First-principles data

AgSnY (P-6m2, no. 187); r²SCAN; (ρλ)_c: 127.9 10⁻¹⁶ Ω m²
Ag (elemental silver) (R-3m, no. 166); r²SCAN; (ρλ)_c: 8.825 10⁻¹⁶ Ω m²
AgWZn<sub>2</sub> (P4/mmm, no. 123); r²SCAN; (ρλ)_c: 14.42 10⁻¹⁶ Ω m²
NbTiB4 (P6/mmm), on the lattice of ZrTiB4; r²SCAN; (ρλ)_c: 9.659 10⁻¹⁶ Ω m²